First-principles data

When C16H18ClN3O2 in P-1, No. 2 is calculated with r2SCAN meta-GGA, the r²SCAN bandgap excluding SOC is 2.28 eV.
We ran r2SCAN meta-GGA on C22H8F8I4 in P-1, No. 2 and found that its r²SCAN bandgap excluding SOC is 3.08 eV.
We ran r2SCAN meta-GGA on Rb3Bi3ZrS8 in R-3m, No. 166 and found that its r²SCAN bandgap excluding SOC is 2.14 eV.
When RbTl2GeS3 in C2/m, No. 12 is calculated with r2SCAN meta-GGA, the r²SCAN bandgap excluding SOC is 1.88 eV.